DFT results

| compound | symmetry | case | functional | formation energy [eV per atom] | lab value |
|---|---|---|---|---|---|
| La$_{2}$CdAl$_{3}$ | R-3m, rhombohedral | - | DFT-r2SCAN | -0.49 | - |
| VCrB$_{3}$ | Cmcm, orthorhombic | spin-restricted | DFT-r2SCAN | -0.63 | - |
| MgMnCoNi | F-43m, cubic | - | DFT-r2SCAN | -0.04 | - |
| GaOF | P4$_{1}$2$_{1}$2, tetragonal | - | DFT-r2SCAN | -2.44 | - |
| SmIrGe | Pnma, orthorhombic | - | DFT-PBE | -0.85 | - |
| GdHSe | P-6m2 | - | DFT-r2SCAN | -1.64 | - |
| LiAlS$_{2}$ | P4$_{1}$2$_{1}$2, tetragonal | - | r²SCANh | -1.48 | - |
| CuTiCl$_{2}$F$_{4}$ | I-4m2, tetragonal | - | r²SCAN+U | -2.42 | - |
| Li$_{10}$CuO$_{4}$(O$_{2}$)$_{2}$ | P1, triclinic | - | DFT-r2SCAN | -1.53 | - |
| Ag$_{2}$BaSiSe$_{4}$ | I-42m, tetragonal | - | DFT-HSE06 | -0.93 | - |
| CaScAu$_{2}$Si$_{2}$ | P-6m2, hexagonal | - | DFT-r2SCAN | -0.76 | - |
| K2PbO2 | Cm | - | HSE06+D3 | -1.27 | - |
| PdTl$_{2}$Pb | Cmce, orthorhombic | - | DFT-r2SCAN | -0.12 | - |
| Cd2GeO4 | Fd-3m | - | r²SCAN+U | -1.59 | - |
| VBrCl$_{2}$ | C2/m, monoclinic | - | DFT-PBE | -1.17 | - |
| Hf$_{2}$OsSi | Fm-3m, cubic | - | DFT-r2SCAN | -0.28 | - |
| AgVO$_{3}$ | Cmmm, orthorhombic | - | DFT-PBE | -1.65 | - |
| PdTiTeO$_{6}$ | P312, trigonal | - | DFT-r2SCAN | -1.59 | - |
| zinc-blende InSb | F-43m, cubic | - | r²SCAN+rVV10 | -0.20 | formation enthalpy -29.3 kJ/mol (zincblende, 298 K) |
| TiFeCoSi | F-43m, cubic | - | DFT-PBE | -0.65 | - |
| ReO$_{3}$Cl | Pmn2$_{1}$, orthorhombic | - | r²SCAN+rVV10 | -1.43 | - |
| MnCr$_{3}$S$_{5}$Br | Cm, monoclinic | - | DFT-r2SCAN | -1.03 | - |
| YIrGa | P-62m, hexagonal | - | DFT-r2SCAN | -0.91 | - |
| NaH$_{4}$BO$_{4}$ | I4$_{1}$/a, tetragonal | - | r²SCAN+rVV10 | -1.65 | NaH4BO4 (P-1): formation enthalpy -378 kcal/mol (298 K) |
| VOF$_{3}$ | I-4, tetragonal | - | DFT-r2SCAN | -2.86 | - |
| SrThF4 | I4/mcm | - | DFT-r2SCAN | -3.75 | - |
| MoN | P-6m2, hexagonal | spin-restricted | DFT-r2SCAN | -0.48 | MoN (phase not stated): formation enthalpy -70 kJ/mol, or -0.363 eV/atom |
| CaRh6As3Te | P-6m2 | - | DFT-PBEsol | -0.58 | - |
| Ba$_{3}$Fe$_{4}$O$_{8}$Br$_{2}$ | R-3, rhombohedral | - | DFT-PBE | -1.93 | - |
| BiMnTaO$_{6}$ | P312, trigonal | - | DFT-r2SCAN | -2.27 | - |
| Be$_{3}$N$_{2}$ | Ia-3, cubic | - | DFT-r2SCAN | -1.22 | formation enthalpy -135.7 kcal/mol, or -1.177 eV/atom (298 K) |
| CuAlO$_{2}$ | P4$_{2}$/mmc, tetragonal | - | DFT-r2SCAN | -2.13 | - |